Sc3Se2Te2 in C2/m / N12 / density of states N(E) averaged over approximately EF ± 0.2 eV 0.389 states/eV per atom
Sc2IrZn in Fm-3m / SCAN+rVV10 / density of states N(E) averaged over approximately EF ± 0.2 eV 0.490 states/eV per atom / Fermi velocity averaged over the Fermi surface 5.659 10⁵ m/s
PtAg3 in Pm-3m, uniaxial strain ∥ [001]: +2%, transverse dimensions constant / rSCAN / density of states N(E) averaged over approximately EF ± 0.2 eV 0.289 states/eV per atom / Fermi velocity averaged over the Fermi surface 9.899 10⁵ m/s / elastic strain energy 2.973 meV/atom / uniaxial normal stress (compression negative) 3.223 GPa
MgYSn2 in P4/mmm / optB88-vdW / density of states N(E) averaged over approximately EF ± 0.2 eV 0.469 states/eV per atom / Fermi velocity averaged over the Fermi surface 7.259 10⁵ m/s
Mg4Cu3Ga in P4/mmm, at the lattice parameters of Mg4Au3Ga / rVV10 (remark: doubtful) / density of states N(E) averaged over approximately EF ± 0.2 eV 0.353 states/eV per atom
ordered Al0.5In0.5Pt in Cmcm, at the lattice parameters of MgPt2In / HSE / density of states N(E) averaged over approximately EF ± 0.2 eV 0.308 states/eV per atom
Mo3AsP2 in P-6m2, at the lattice parameters of Ta3AsP2 / LDA / density of states N(E) averaged over approximately EF ± 0.2 eV 0.487 states/eV per atom
Y4AsTe3 in Cmmm / BEEF-vdW / density of states N(E) averaged over approximately EF ± 0.2 eV 0.448 states/eV per atom
TiAl in Fd-3m / r²SCAN / density of states N(E) averaged over approximately EF ± 0.2 eV 0.905 states/eV per atom / Fermi velocity averaged over the Fermi surface 3.236 10⁵ m/s / spin polarisation in the vicinity of the Fermi level -24.25 % / Drude plasma energy ħω_p averaged over directions 4.351 eV / direction-averaged resistivity scaling figure of merit (ρ0λ) 9.896 10⁻¹⁶ Ω m²
Si5CGe4 in I-4m2, strained +3.6% in shear between [110] and [001] / vdW-DF3-opt2 / density of states N(E) averaged over approximately EF ± 0.2 eV 0.052 states/eV per atom
Ca2PtGaO6 in R-3, at 12 GPa / LDA / density of states N(E) averaged over approximately EF ± 0.2 eV 0.483 states/eV per atom
Nb2Pd3 in Immm, +3% [010] uniaxial strain / LDA / density of states N(E) averaged over approximately EF ± 0.2 eV 0.736 states/eV per atom